Calculated properties

1. an O vacancy near the interface of amorphous HfO2 on amorphous SiO2, 0.3 Å into the amorphous HfO2 from interface 1: r2SCAN (remark: one site in one model; shallow levels aren't counted; a lower structure may be missing) stable defect charge for the Fermi level at the bottom of the conduction band of amorphous HfO$_2$ -2 e